DFT results

Formula  Space group  Case  Method  Remark  Result
1T-SiTe2  P-3m1  -1% uniaxial strain parallel to [11-20]  optB88-vdW  without LO-TO splitting  highest zone-center phonon frequency 289 cm-1
Al2GaTi3  Cmmm  -  HSE06  -  density of states within about 0.2 eV of the Fermi level 0.521 states/eV per atom; shear modulus (Hill average) 84.96 GPa; Young's modulus (Hill average) 207.6 GPa; Poisson's ratio (Hill average) 0.222; longitudinal speed of sound in a polycrystal 7.130 km/s; transverse speed of sound in a polycrystal 4.263 km/s
Mo2IrRh  P4/mmm  +0.8% biaxial strain in the (001) plane  optB88-vdW  -  volume 15.1 Å³/atom
MoNbTiSi  P4mm  -  PBEsol  -  resistivity times mean free path, ρλ (mean over directions) 9.643 10⁻¹⁶ Ω m²; resistivity times mean free path, ρλ (in the basal plane) 8.939 10⁻¹⁶ Ω m²; resistivity times mean free path, ρλ (along c) 11.44 10⁻¹⁶ Ω m²; Poisson's ratio (Hill average) 0.306; longitudinal speed of sound in a polycrystal 6.555 km/s; transverse speed of sound in a polycrystal 3.468 km/s
PtSn2Zr2S10  P-3m1  -  r²SCAN+D3(BJ)  -  lattice constant a 3.636 Å; lattice constant c 28.74 Å; density 4.721 g/cm³; mean distance to the nearest neighbour 2.529 Å; shortest distance from Sn to its first shell of neighbours 2.562 Å; longest distance from Sn to its first shell of neighbours 2.563 Å
AlPtTi6  Pm-3  -  optPBE-vdW  -  formation energy -0.44 eV/atom
ZnMgTe2  P-31m  -  OFR2  -  volume 24.3 Å³/atom
AuAgLa2O6  Pm  -  r2SCAN  -  calculated band gap 1.41 eV